First-principles data

When H_i defect in amorphous In-Ga-Mg oxide, cation ratio In:Ga:Mg = 1:1:1 (154-atom model no. 1) is calculated with HISS + transition-state theory with r²SCAN prefactors (remark: a learned potential made the glass; the activation energy is too high, to judge by measurements on In-Ga-Zn oxides; corrected for the glass's own relaxation), the activation energy of the defect's diffusivity (charge +1, 100 to 400 °C) is 1.63 eV and the log10 of the diffusivity's Arrhenius prefactor in cm²/s (charge +1, 100 to 400 °C) is -0.2.
When H interstitial in amorphous In-Sn-O (In:Sn = 9:1) (153-atom model no. 1) is calculated with HISS + transition-state theory with r²SCAN prefactors (remark: a learned potential made the glass; the activation energy is too high, to judge by measurements on In-Ga-Zn oxides), the activation energy of the defect's diffusivity (charge +1, 100 to 400 °C) is 1.51 eV and the log10 of the diffusivity's Arrhenius prefactor in cm²/s (charge +1, 100 to 400 °C) is -0.2.
When H interstitial in amorphous Ga-Zn-O (Ga:Zn = 1:5) (150-atom model no. 2) is calculated with HSE06 + transition-state theory with r²SCAN prefactors (remark: a learned potential made the glass; the activation energy is too high, to judge by measurements), the activation energy of the defect's diffusivity (charge +1, 100 to 400 °C) is 1.59 eV and the log10 of the diffusivity's Arrhenius prefactor in cm²/s (charge +1, 100 to 400 °C) is -0.7.
We ran HSE06 (relaxed in HSE06) + transition-state theory with r²SCAN prefactors on interstitial H in amorphous In-Ga-Zn oxide (In:Ga:Zn = 3:1:2) (168-atom sample no. 3) (remark: a learned potential made the glass; the activation energy is too high, to judge by measurements; corrected for the glass's own relaxation) and found that its activation energy of the defect's diffusivity (charge +1, 100 to 400 °C) is 1.25 eV and its log10 of the diffusivity's Arrhenius prefactor in cm²/s (charge +1, 100 to 400 °C) is -1.3.
When H interstitial in amorphous In-Sn-O (In:Sn = 5:1) (155-atom model no. 4) is calculated with HSE06 (relaxed in HSE06) + transition-state theory with r²SCAN prefactors (remark: a learned potential made the glass; the activation energy is too high, to judge by measurements on In-Ga-Zn oxides), the activation energy of the defect's diffusivity (charge +1, 100 to 400 °C) is 1.44 eV and the log10 of the diffusivity's Arrhenius prefactor in cm²/s (charge +1, 100 to 400 °C) is -1.4.
When interstitial H in amorphous InGaZnO4 (cooled at 270 K/ps) (168-atom sample no. 5) is calculated with HSE06 + transition-state theory with r²SCAN prefactors (remark: a learned potential made the glass; the activation energy is too high, to judge by measurements), the activation energy of the defect's diffusivity (charge +1, 100 to 400 °C) is 0.87 eV and the log10 of the diffusivity's Arrhenius prefactor in cm²/s (charge +1, 100 to 400 °C) is -2.2.
We ran HSE06 + transition-state theory with r²SCAN prefactors on H interstitial in amorphous Sn-Zn-O (Sn:Zn = 1:1) (155-atom model no. 2) (remark: a learned potential made the glass; the activation energy is too high, to judge by measurements on In-Ga-Zn oxides) and found that its activation energy of the defect's diffusivity (charge +1, 100 to 400 °C) is 1.11 eV and its log10 of the diffusivity's Arrhenius prefactor in cm²/s (charge +1, 100 to 400 °C) is -2.2.
We ran DD-PBE0 + transition-state theory with r²SCAN prefactors on oxygen vacancy in amorphous gallium–zinc oxide (Ga:Zn atomic ratio 5:1) (174-atom model no. 5) (remark: a learned potential made the glass; not checked against measurements; corrected for the glass's own relaxation) and found that its activation energy of the defect's diffusivity (charge +2, 100 to 400 °C) is 1.34 eV and its log10 of the diffusivity's Arrhenius prefactor in cm²/s (charge +2, 100 to 400 °C) is -2.2.
When H interstitial in amorphous In-Si-O (In:Si = 14:1) (152-atom model no. 1) is calculated with HISS + transition-state theory with r²SCAN prefactors (remark: a learned potential made the glass; the activation energy is too high, to judge by measurements on In-Ga-Zn oxides), the activation energy of the defect's diffusivity (charge +1, 100 to 400 °C) is 1.36 eV and the log10 of the diffusivity's Arrhenius prefactor in cm²/s (charge +1, 100 to 400 °C) is -1.2.
When interstitial H in amorphous In-Si-Zn oxide (In:Si:Zn = 3:1:2) (145-atom sample no. 1) is calculated with r²SCAN + transition-state theory (remark: a learned potential made the glass; the activation energy is too high, to judge by measurements on In-Ga-Zn oxides), the activation energy of the defect's diffusivity (charge +1, 100 to 400 °C) is 1.32 eV and the log10 of the diffusivity's Arrhenius prefactor in cm²/s (charge +1, 100 to 400 °C) is -1.5.
When H interstitial in amorphous In-W-O (In:W = 5:1) (165-atom model no. 5) is calculated with HSE06 + transition-state theory with r²SCAN prefactors (remark: a learned potential made the glass; the activation energy is too high, to judge by measurements on In-Ga-Zn oxides), the activation energy of the defect's diffusivity (charge +1, 100 to 400 °C) is 1.02 eV and the log10 of the diffusivity's Arrhenius prefactor in cm²/s (charge +1, 100 to 400 °C) is -1.7.